DFT results

* LiLa4Te5 (I4): r2SCAN+rVV10 volume 33 Å³ per atom